Computed values

reaction AlH(CH3)2* → AlH(CH3)* + CH3* on Al/Ni-terminated NiAl(110) precovered with 3.0 Me-amd per nm², 1.64 nm² cell, Me-amd: N,N'-dimethylacetamidinate
functional: optB88-vdW//rev-vdW-DF2
remark: the same calculation in rev-vdW-DF2 missed its lab check on clean surfaces' barriers; the barrier may be too high, as the path starts above the reactants' lowest state; the layer rearranges into a higher form than its reference, and a lower one may exist; the clean surface's cell may differ in width
change in apparent activation energy relative to the clean surface, both measured from the gas phase: 1.06 eV

the reaction Ru(C2H5)Cp(CO)2* → RuCp(CO)2* + C2H5* on Ru(0001) precovered with 5.0 C2H5 per nm², 1.59 nm² cell
functional: optB88-vdW//rev-vdW-DF2
remark: the same calculation in rev-vdW-DF2 missed its lab check on clean surfaces' barriers; the layer rearranges into a higher form than its reference, and a lower one may exist; the search may have missed a lower arrangement of the layer; it binds differently on the clean surface
change in apparent activation energy relative to the clean surface, both measured from the gas phase: 1.57 eV

reaction Rh(CH2CHCH2)(CO)2* → Rh(CH2CHCH2)(CO)* + CO* on Si-terminated MnP-type RhSi(011) (axes b < a < c) precovered with 7.6 I per nm², surface cell area 1.58 nm²
functional: RPBE//rev-vdW-DF2
remark: it binds differently on the clean surface; the clean surface's value is doubtful
change in apparent activation energy relative to the clean surface, both measured from the gas phase: 2.15 eV

reaction MoCp(CO)2(NO)* + H* → Mo(CO)2(NO)* + CpH* on Mo(321) precovered with 10.8 H per nm², surface cell area 1.67 nm²
functional: RPBE//rev-vdW-DF2
remark: the layer rearranges into a higher form than its reference, and a lower one may exist; only an estimate, as no saddle converged; the clean surface's cell may differ in width; the clean surface's value is doubtful; further bonds break past the saddle
change in apparent activation energy relative to the clean surface, both measured from the gas phase: 3.33 eV